Calculated properties

crystal & case & functional & remark & log₁₀ of the upper-bound high-pressure-limit rate coefficient in s⁻¹ at 200 °C & log₁₀ of the upper-bound high-pressure-limit rate coefficient in s⁻¹ at 300 °C & log₁₀ of the upper-bound high-pressure-limit rate coefficient in s⁻¹ at 400 °C \\
\hline
gas-phase reaction W(CO)5(NCMe) → W(CO)5 + MeCN & NCMe: acetonitrile & a collision-limit estimate on PBE0-D3(BJ) & not checked against measurements & 1.2 & 4.1 & 6.2 \\